First-principles data

Q: What does r2SCAN give for a TiWO4(110) slab (Pmc21, #26) (7.2 Å film)?
A: The VBM depth below vacuum is 4.70 eV.

Q: What does sX-LDA give for an InNa4Br5(100) slab (I4/m, #87) (19.2 Å film)?
A: The VBM depth below vacuum is 4.80 eV.

Q: What does PBEsol give for a Zn2Cd3Se2Te3(11-20) slab (R3m, #160) (4.4 Å film)?
A: The VBM depth below vacuum is 5.51 eV.

Task: estimate the PBEsol result for a TlRuF6(11-20) slab (R-3m, #166) (15.5 Å film).
Answer: VBM depth below vacuum 7.69 eV

Q: What does HSE06 give for an Al2FeLiO6(010) slab (C2/m, #12) (8.4 Å film) (remark: not the ground state)?
A: The VBM depth below vacuum is 7.48 eV.

Task: estimate the r2SCAN+rVV10 result for a CdPb3SeTe3(010) slab (Amm2, #38) (22.0 Å film).
Answer: VBM depth below vacuum 4.77 eV

Task: estimate the PBEsol result for a BiBa4I5(100) slab (Immm, #71) (10.3 Å film).
Answer: VBM depth below vacuum 3.23 eV

Task: estimate the r2SCAN result for a BeMgSe2(11-20) slab (P3m1, #156) (7.8 Å film).
Answer: VBM depth below vacuum 6.25 eV

Task: estimate the PBEsol result for a BiSrO2Cl(010) slab (P21/m, #11) (6.3 Å film).
Answer: VBM depth below vacuum 5.20 eV

Q: What does r2SCAN give for a CdO(0001) slab (P63/m, #176) (7.4 Å film)?
A: The VBM depth below vacuum is 5.99 eV.

Q: What does vdW-DF2 give for a sheet of ScGeBiTe4 (R3m) (1 layer) (remark: doubtful)?
A: The VBM depth below vacuum is 5.88 eV.

Task: estimate the PBEsol result for an AlGa2As3(10-10) slab (P31m, #157) (6.0 Å film).
Answer: VBM depth below vacuum 5.37 eV